film of cubic SrS (100) on orthorhombic SiS₂ (010) by r²SCAN+rVV10 with HSE06 band edges → hole barrier from SrS into SiS₂ 1.60 eV, electron barrier from SiS₂ into SrS 1.14 eV
cubic BaS (100)/rhombohedral RbPrSe₂ (10-14) interface by r²SCAN+rVV10 → work of separation W_sep 0.880 J m⁻², closest atomic contact across the interface 2.97 Å, interface dipole -0.621 eV